DFT results

When gaseous PdF4⁻ (doublet, anion of: palladium tetrafluoride) is calculated with ωB97X-D3(BJ), the charge on the Pd atom from Hirshfeld population analysis (HPA) is 0.84 e, the least positive Hirshfeld charge at a single F center is -0.51 e, the most positive Hirshfeld charge on a single F atom is -0.41 e, the Pd Hirshfeld spin population is 0.75, the minimum Hirshfeld spin population on any F atom is -0.01 and the highest Hirshfeld-partitioned spin population at a single F center is 0.13.
When Ga on Si's site next to interstitial H in diamond cubic Si (Fd-3m) (charge 0, atom: Ga with 1 H at 1.72 Å and 3 Si at 2.35 to 2.37 Å, part of the defect) is calculated with HSE06 ΔSCF on r2SCAN geometries (remark: such values missed their lab check, which had only other elements; one k-point can split like atoms by about 0.3 eV), the Ga 2p core-level binding energy shift relative to substitutional Ga on the Si site in charge state -1 is 1.05 eV.
We ran HSE06 + one-dimensional multiphonon theory on Cu_i in monoclinic hafnia (total magnetization (μB): 1 for q = 0, 0 for q = -1) (remark: one charge is never the lowest (negative U); from an extrapolated curve; such values missed their lab check badly, and real capture can be far faster) and found that its direct non-radiative multiphonon capture cross-section for electrons at 300 K, defect initially in charge state 0 is 2.6e-14 cm², its direct non-radiative multiphonon capture cross-section for electrons at 150 K, defect initially in charge state 0 is 4.1e-14 cm², its direct non-radiative multiphonon capture cross-section for electrons at 450 K, defect initially in charge state 0 is 1.9e-14 cm², its direct multiphonon electron capture coefficient at 300 K for the defect in charge state 0 is 2.5e-07 cm³/s and its activation energy of the electron capture cross-section near 300 K, charge state 0 is -0.02 eV.
We ran scalar-relativistic r2SCAN on a neutral I atom interacting with a neutral Tl atom in vacuum (lowest electronic state found, unrestricted calculation) and found that its S² expectation value at an internuclear distance of 0.4 Å is 6.01, its S² expectation value at an internuclear distance of 0.45 Å is 6.01, its S² expectation value at an internuclear distance of 0.5 Å is 2.01, its S² expectation value at an internuclear distance of 0.6 Å is 6.01, its S² expectation value at an internuclear distance of 0.7 Å is 2.00 and its S² expectation value at an internuclear distance of 0.8 Å is 6.01.
When aqueous-phase OH⁻ attack cleaving the Zr–N linkage of the Zr(OH)3-NHZr(OH)3 cluster representing an oxidized zirconium nitride surface (hydrolysis in 1 M etchant with 3 extra explicit solvent waters) is calculated with ωB97M-V/SMD//B3LYP-D4 (remark: this method missed its lab check; includes the metal's uptake of water; the metal may hold too few waters; forms with a further bridge, which can be much lower, were left out), the E_elec(RC) rel. to isolated reactants is -247.7 kJ mol⁻¹ and the electronic energy of the post-reactive complex measured from the reactants at infinite separation is -271.5 kJ mol⁻¹.
When adsorbed CH3CHCHC(CH3)O on Al/Ni-terminated NiAl(110) is calculated with rev-vdW-DF2, the ΔZPE of adsorption is 0.01 eV, the Bader net charge Q_ads is -1.23 e, the work function shift on adsorption at 1 adsorbate per 0.94 nm² is -0.78 eV and the top harmonic vibrational frequency of the adsorbed species is 3009 cm⁻¹.
We ran r²SCAN on La2O3 (P-3m1) (A-type structure, in shear on (10-11) along [-12-10], other stresses relaxed) (remark: the indices depend on the axes' setting, which may be turned 180° about c from the usual one) and found that its La-O bond length (most elongated bond of this type) under a shear strain of 17.5% is 3.180 Å, its La-O bond length (most elongated bond of this type) under a shear strain of 21% is 3.292 Å, its La-O bond length (most elongated bond of this type) under a shear strain of 24.5% is 3.409 Å, its La-O bond length (most elongated bond of this type) under a shear strain of 28% is 3.527 Å, its La-O bond length (most elongated bond of this type) under a shear strain of 31.5% is 3.648 Å and its La-O bond length (most elongated bond of this type) under a shear strain of 35% is 3.760 Å.
We ran r²SCAN on a molecule of N2 occupying an interstice of an amorphous InGaZnO4 network quenched at 270 kelvin per picosecond (site next to a void, relaxing at q = 0 to an N2 molecule with one N–In bond of 2.49 Å and no metal bond on the other N, Fermi level at the CBM, referenced to gas-phase N2) (remark: a learned potential made the glass; not checked against measurements; without dispersion; one site in one model) and found that its energy of formation for charge state 0 is 0.77 eV.
We ran BEEF-vdW on rescaled rev-vdW-DF2 geometries on W in place of one Si atom 5.3 Å below the Si-terminated ZrSi2(021) surface (axes c < a < b, W relaxes off the site) (remark: the same calculation in rev-vdW-DF2 missed its lab check on pure metals) and found that its substitution energy of W for Si relative to bulk W and bulk Si is 3.16 eV.
When the reaction La(Me2amd)* + F* + H(Me2amd)(g) → La(Me2amd)2* + HF(g) (Me2amd = N,N'-dimethylacetamidinate) at a top La atom (originally bonded to 9 F) on LaF3(0001) surface (cell area 1.33 nm²) is calculated with HSE06-D3(BJ)//r2SCAN+rVV10 (remark: not checked against measurements; a state may be metastable), the energy change on ligand uptake is 0.64 eV.
We ran transition-state theory on r2SCAN+rVV10 (no better than guessing on published processes) on the initial uptake of bis(ethylcyclopentadienyl)ruthenium after the inhibitor pivalic acid (100 Pa; a layer with a one-molecule gap in each cell wherever it stays) on bare Cu(111) versus methylated amorphous SiO2 (SiOCH model) with 2.8 Si-CH3 per nm² and 1.4 OH per nm² (p_precursor = 10 Pa) (remark: this method missed its lab check on sticking probabilities; first steps on ideal surfaces, not a film's selectivity; one patch of a glass that a learned potential made; the limits are for a further step that takes 1 s or no time; the slab may have a lower form; this approach missed its lab check on selectivity; uptake on Cu(111) is rough; uptake on SiOCH may be too high) and found that its lower limit of log10 r_uptake(Cu(111)) − log10 r_uptake(SiOCH) at 150 °C is 10.1 and its log10(uptake rate on Cu(111) / uptake rate on SiOCH) at 150 °C, upper limit is 14.1.
We ran harmonic transition-state theory on optB88-vdW//rev-vdW-DF2 on the reaction CHNH2* → CNH2* + H* on Ru(10-15) (remark: the same calculation in rev-vdW-DF2 missed its lab check on barriers) and found that its lg(k_fwd/s⁻¹) at 200 °C is 10.4, its lg(k_fwd/s⁻¹) at 300 °C is 10.8, its lg(k_fwd/s⁻¹) at 400 °C is 11.2 and its log10 k_b (s⁻¹ per site, unit coverages) at 300 °C is 5.4.
We ran rev-vdW-DF2//r2SCAN+rVV10 on the removal of one surface atom as AgCl(g) on initially bare Ag(100), after adsorbing 9.0 Cl per nm² (1.33 nm² cell) (remark: not checked against measurements; a rebuilt layer, which a real surface needn't reach; an upper bound) and found that its energy required for removal at the least strongly held site found, any ligands being taken from the surface is 2.13 eV.
When TiCl4 on Si0.5Ge0.5(100) whose Si–Ge dimers carry OH on Si and H on Ge, alternating sides along the row (adsorbed without dissociation, 0.82/nm²) is calculated with RPBE-D3//r2SCAN+rVV10 (remark: not checked against measurements; one random arrangement of the alloy), the E_slab+ads − E_slab − E_ads,free is -0.74 eV.
We ran RPBE//rev-vdW-DF2 on CH3CH2O adsorbed on Rh(111) precovered with 9.9 CO per nm² (1.01 nm² cell) (remark: the same calculation in rev-vdW-DF2 missed its lab check on clean surfaces) and found that its ΔE_f (vs. CH4(g), H2O(g), H2(g)) is 3.38 eV and its shift in adsorption energy vs. the clean surface (positive if weaker) is 1.05 eV.
When perovskite SrTiO3 with 6 Hf for Ti in 8 formula units (one quasi-random cell, stress-free, space group P21, pseudocubic axes a ≤ b ≤ c) is calculated with PBEsol (remark: not checked against measurements; the cell is polar, so this may be a frozen ferroelectric's response; omits the quantum motion that keeps real SrTiO3 non-polar; includes local shifts around the defects), the P_ionic from formal oxidation states is 6.1 μC cm⁻².
When a neutral C atom interacting with a neutral Si atom in vacuum (lowest electronic state found, unrestricted calculation) is calculated with scalar-relativistic r2SCAN, the S² expectation value at an internuclear distance of 0.3 Å is 0.00, the S² expectation value at an internuclear distance of 0.35 Å is 0.00, the S² expectation value at an internuclear distance of 0.4 Å is 0.00, the S² expectation value at an internuclear distance of 0.45 Å is 0.00, the S² expectation value at an internuclear distance of 0.5 Å is 0.00 and the S² expectation value at an internuclear distance of 0.6 Å is 0.00.
When the initial uptake of MoOCl4 with no inhibitor on bare Mo(110) versus amorphous Si2N2O with 1.7 NH2, 3.4 OH and 3.4 NH per nm² (p_precursor = 10 Pa) is calculated with transition-state theory on optB88-vdW//r2SCAN+rVV10 (no better than guessing on published processes) (remark: r2SCAN+rVV10 missed its lab check on sticking probabilities; first steps on ideal surfaces, not a film's selectivity; one patch of a glass that a learned potential made; the slab has a lower form; this approach missed its lab check on selectivity; uptake on Mo(110) may be too high), the log10 of the Mo(110)/Si2N2O uptake rate ratio at 250 °C is 0.0, the log10 of the Mo(110)/Si2N2O uptake rate ratio at 400 °C is 0.2 and the log10 of the Mo(110)/Si2N2O uptake rate ratio at 550 °C is 0.8.
We ran r2SCAN with half a core hole on an O atom (neighbours Zn at 2.00 Å (which has 4 O), In at 2.05 Å (6 O), In at 2.09 Å (5 O)) in amorphous In-Ga-Zn-O (In:Ga:Zn = 2:1:2) (melt-quench model no. 3, without defects, 1 eV smearing, energy calibration from the experimental ZnO peak position) (remark: such values missed their lab check; a learned potential made the glass) and found that its O K-edge XANES onset energy at σ = 0.25 Mb is 530.65 eV, its centroid energy of the O K-edge absorption spectrum between 528 and 548 eV is 538.51 eV, its O K-edge NEXAFS peak position (1st of 3) is 533.2 eV, its O K-edge absorption peak energy (2nd of 3 peaks) is 538.3 eV and its energy of the 3rd of 3 peaks in the O K-edge XAS spectrum is 546.0 eV.
When gaseous TiCl2I (name: dichloroiodotitanium) is calculated with ωB97M-V//ωB97X-D3(BJ), the energy of the relaxed cation relative to the cation at the neutral geometry is -0.23 eV and the change in anion energy upon geometry optimization from the neutral structure is -0.43 eV.
We ran LDA on monolayer WS2 on monolayer MoS2 at 0° twist with AbA CaC stacking (stacking written bottom first, anions in caps, coherently strained layers, applied E_z = D/ε_0 with +z up the layer normal, fixed geometry) (remark: not checked against measurements) and found that its energy relative to AbA BcB stacking under an applied field of 2 V/nm is -3.08 meV per unit cell.
When Rh(PF3)3* decomposition to Rh(PF3)2* + PF3* on an Si-terminated MnP-type RhSi(011) slab with axes labelled so that b < a < c is calculated with RPBE//rev-vdW-DF2 (remark: this method puts whole depositions too far uphill), the Δ_rE for separately adsorbed species is -0.13 eV.
We ran DLPNO-CCSD(T)/CBS//B3LYP-D4 plus ωB97M-V/SMD solvation on the aqueous reaction Si(OH)2(NH2)(OSiH3) + H2O → Si(OH)3(NH2) + SiH3(OH) (undissociated molecules at 1 mol/L in pure water, no explicit solvent) (remark: checked against only a few measurements) and found that its ΔG at 25 °C is 7.3 kJ mol⁻¹.
We ran PBEsol + SOC + Landauer transport on the symmetric tilt grain boundary in hcp Hf with tilt axis [1-100] and grain boundary plane (22-41) (remark: the same calculation in r2SCAN missed its lab check; may depend on the cell's size) and found that its area-normalized resistance is 1.18 fΩ m², its average reflection probability R is 37.5 % and its Landauer conductance per unit area is 0.3177 ×10¹⁵ S/m².
When Al(C2H5)(acac)* on Al–Rh-terminated RhAl(110) (acac: acetylacetonate) is calculated with rev-vdW-DF2, the Bader net charge Q_ads is -0.51 e, the work function shift on adsorption at 1 adsorbate per 1.77 nm² is -0.47 eV and the top harmonic vibrational frequency of the adsorbed species is 3035 cm⁻¹.
We ran rev-vdW-DF2 on CN/Ti5Si3(0001), Si/Ti-terminated surface (A = 1.44 nm²) (remark: not checked against measurements; the program warned about an electronic state) and found that its adlayer formation energy per adsorbate at 0.7 nm⁻², from CH4(g), NH3(g) and H2(g) is 0.24 eV, its adlayer formation energy per adsorbate at 2.8 nm⁻², from CH4(g), NH3(g) and H2(g) is 0.75 eV, its adlayer formation energy per adsorbate at 3.5 nm⁻², from CH4(g), NH3(g) and H2(g) is 1.04 eV and its adlayer formation energy per adsorbate at 4.2 nm⁻², from CH4(g), NH3(g) and H2(g) is 1.23 eV.
When the gas-phase dissociation RhH(CO)4⁻ (rearranged) → RhH(CO)3⁻ + CO is calculated with ωB97M-V//ωB97X-D3(BJ) (remark: not checked against measurements), the reaction energy for dissociation at 0 K is 0.00 eV.
When N_O in zircon-type ZrSiO4 (net charge -1 e) is calculated with r²SCAN (remark: such values missed their lab check), the initial-state O 1s core-level binding-energy shift relative to the perfect crystal (single atom 2.5 Å from the defect center, lower value of the 2 inequivalent sites at that distance) is -0.53 eV, the initial-state O 1s core-level shift (CLS, binding-energy scale) from pristine bulk for one atom in the shell 2.5 Å from the defect center, higher in value of the shell's 2 site classes is -0.45 eV, the initial-state chemical shift of the O 1s binding energy with respect to the defect-free host, averaged over 2 atoms located 2.8 Å from the center of the defect is -0.39 eV, the initial-state chemical shift of the O 1s binding energy with respect to the defect-free host, averaged over 4 atoms located 2.9 Å from the center of the defect is -0.36 eV, the initial-state chemical shift of the O 1s binding energy with respect to the defect-free host, averaged over 2 atoms located 3.1 Å from the center of the defect is -0.35 eV and the initial-state O 1s core-level binding energy shift relative to the pristine crystal for an atom 3.4 Å from the defect center is -0.23 eV.
When the reaction MoCp(CO)2* → MoCp(CO)* + CO* on Mo(110) is calculated with harmonic transition-state theory on RPBE//rev-vdW-DF2 (remark: close to its periodic image, so may depend on the cell's size), the log10 k_b (s⁻¹ per site, unit coverages) at 300 °C is 13.1.
We ran DD-RSH-CAM on In_Zn in zinc selenide (remark: a charge may not be stable; this method missed its lab check) and found that its (+1/−1) defect level above the top of the valence band is 3.04 eV and its (+1/−1) defect level below the bottom of the conduction band is 0.04 eV.
When gaseous Co(NH2)2 (name: diamidocobalt) is calculated with ωB97M-V//ωB97X-D3(BJ) (remark: not a one-electron transition, so may not be a spectrum's first strong band), the change in anion energy upon geometry optimization from the neutral structure is -0.06 eV.
When threefold-coordinated Si atom bonded to two N and one O, close to the Si4O5N2/Si(001) interface (1.9 Å into the amorphous Si4O5N2 from interface 1, total charge 0, reaction: Si• + HF → Si-F + H) is calculated with HISS (remark: one path at one site in one model; the bonds that change differ from those named; the released atom ends up bonded, not free; may include a change elsewhere in the stack; not checked against measurements), the E_a (forward) is 1.18 eV.